First-principles data

Calculations on NiAgBi2 (space group P-3m1) with r2SCAN+rVV10 yield a density of states within about 0.2 eV of the Fermi level of 0.371 states/eV per atom and a mean Fermi velocity of 7.419 10⁵ m/s. With r2SCAN+SOC, we obtain for Sc4Ag2ZnGa (space group R-3m) a density of states within about 0.2 eV of the Fermi level of 0.682 states/eV per atom. Calculations on VPd2Au2 (space group I4/mmm) with MS-B86bl yield a density of states within about 0.2 eV of the Fermi level of 0.854 states/eV per atom. Calculations on the (110) surface of InGaAlSb3 (space group Amm2) (8.2 Å film) with DFT (r2SCAN) (remark: doubtful: the cells may differ in a second way, such as a distortion that only some of them made, so their differences needn't come from the stated change) yield a density of states within about 0.2 eV of the Fermi level of 0.275 states/eV per atom. With DFT (r2SCAN), we obtain for a film, in (010) orientation, of PdNiSn (ca. 9 Å thick, in the ordered crystal's own setting, outermost Pd sites occupied by Au) a density of states within about 0.2 eV of the Fermi level of 0.445 states/eV per atom. With AM05, we obtain for Pt3Cu (11-20) (space group R-3m) (8.2-Å-thick slab) a density of states within about 0.2 eV of the Fermi level of 1.577 states/eV per atom. Calculations on LaAgZn2 (001) (space group Pnma) (5.1-Å-thick slab) with DFT (PBEsol) yield a density of states within about 0.2 eV of the Fermi level of 0.878 states/eV per atom. Calculations on Ni4Zn3Ge (space group I4/mmm) with DFT (r2SCAN) yield a density of states within about 0.2 eV of the Fermi level of 0.526 states/eV per atom. With DFT (r2SCAN), we obtain for RuCu (11-20) (space group P-6m2) (7.8-Å-thick slab) (remark: doubtful) a density of states within about 0.2 eV of the Fermi level of 1.217 states/eV per atom. With hybrid DFT (HSE06), we obtain for FePtNi2 (100) (space group I4/mmm) (7.3-Å-thick slab) (remark: doubtful: the cells may be in different spin or electronic states, so their differences needn't come from the stated change) a density of states within about 0.2 eV of the Fermi level of 0.232 states/eV per atom, a spin polarisation near the Fermi level of -30.13 % and a largest spin moment on one atom of 3.501 μB. With DFT (PBEsol), we obtain for a film, in (11-20) orientation, of YAu2In (ca. 9 Å thick, in the ordered crystal's own setting, outermost Au sites occupied by Cu) (remark: doubtful) a density of states within about 0.2 eV of the Fermi level of 0.597 states/eV per atom. Calculations on Au4InGa2 (10-11) (space group R-3m) (3.6-Å-thick slab) with DFT (PBEsol) yield a density of states within about 0.2 eV of the Fermi level of 0.350 states/eV per atom.